orthorhombic ordered W₀.₅Mo₀.₅Se₁.₅Te₀.₅ in Pmc2₁, #26 was studied in PET-MAD-S 1.6+D3(BJ) (machine-learned potential), where its lowest zone-center optical phonon frequency (negative if imaginary) equals 20.82 cm^-1.
monoclinic HfTi₅N₆ in C2/m, #12 was studied in MACE-MPA-0 (machine-learned potential), where its lowest zone-center optical phonon frequency (negative if imaginary) equals 133.5 cm^-1.
Within MACE-MPA-0+D3(BJ) (machine-learned potential), rhombohedral ordered InTe₀.₅Se₀.₅ in R3m, #160 is found to have a lowest zone-center optical phonon frequency (negative if imaginary) of 37.04 cm^-1.
In3Ga2P2As3 in R3m was studied in PET-OMat-S (machine-learned potential), where its lowest zone-center optical phonon frequency (negative if imaginary) equals 33.92 cm^-1.
monoclinic Na₂Au₂PbGe in Cm, #8 was studied in PET-OMat-S (machine-learned potential), where its lowest zone-center optical phonon frequency (negative if imaginary) equals 39.31 cm^-1.
Within DFT-PBEsol, TaNbAsP in Imm2 is found to have a lowest zone-center optical phonon frequency (negative if imaginary) of 158.2 cm^-1.
CuZnO2 in P3m1 was studied in MACE-MPA-0 (machine-learned potential), where its lowest zone-center optical phonon frequency (negative if imaginary) equals 67.95 cm^-1.
Within MACE-MPA-0 (machine-learned potential), Na2LiSbO4 in P-6m2 is found to have a lowest zone-center optical phonon frequency (negative if imaginary) of 95.86 cm^-1.